Within PET-MAD (a learned potential), Tl migration along O–Si⁴⁺–O at the Si(001)/SiO2 interface (model A, site 30, Si–O–Si angles 161° and 154°) is found to have an E_final − E_initial for the jump of 0.0651 eV and a migration barrier Em of 0.469 eV.

the O-doped Ru (21-30) GB (interstitial positions 1 and 2 plus the small-volume substitutional position) was studied in PET-MAD (a learned potential), where its segregation energy per defect equals -1.28 eV, its grain boundary formation energy equals -0.502 J/m2 and its grain boundary excess volume equals 0.776 Å.

Al migrating at the Si(110)–SiO2 boundary (path Si⁰→Si³⁺→O, model A, entry #63, r(Si–Si) = 2.42 Å, θ(Si–O–Si) = 150°) was studied in PET-MAD (a learned potential), where its E_f (relative to the atom in c-Si) equals 1.76 eV and its migration barrier Em equals 2.01 eV.

Within r²SCAN, Se in a void of the film (site 3, with 2 Hf and 5 Si as neighbours) at a contact of amorphous Hf0.50Si0.50 on Si, sample 4 is found to have a dopant-induced volume change of 13.5 Å³, an E_res after dopant removal of 0.00051 eV and an unsigned residual change in volume following dopant removal of 0.33 Å³.

the Se_Si defect with 1 Ge and 3 Si in its coordination shell at site 3 in plane 3 of the Si0.5Ge0.5/a-Ti0.50(Si,Ge)0.50 junction (wide sample 3) was studied in r2SCAN (VASP, relaxed), where its dopant segregation energy referenced to the bulk equals -1.24 eV, its n-SBH change equals -0.264 eV and its dopant-induced volume change equals 5.36 Å³.

Within PET-MAD (a learned potential), a Σ17(223) grain boundary in Ir with H in hole 2 and C in hole 3 and P for its tight atom is found to have a segregation energy per defect of -0.333 eV, a grain boundary formation energy of 0.661 J/m2 and a grain boundary excess volume of 0.808 Å.

oxygen adsorbed on a single atomic layer of platinum on iridium (111) after a dose of 300 langmuir of O2 at 250 kelvin was studied in kinetic Monte Carlo on the mean of r2SCAN and BEEF-vdW, where its θO equals 0.00 ML.

Within PET-MAD (a learned potential), O/Hf(0001) at -3% strain is found to have an energy of adsorption of oxygen at 1/4 ML surface coverage of -7.22 eV, an energy of adsorption of additional oxygen from 1/4 up to 1/2 monolayer coverage of -6.86 eV, a differential adsorption energy of oxygen on going from 1/2 to 1 monolayer of -6.41 eV and a perpendicular O–substrate stretch at θ = 1/4 ML of 486 cm⁻¹.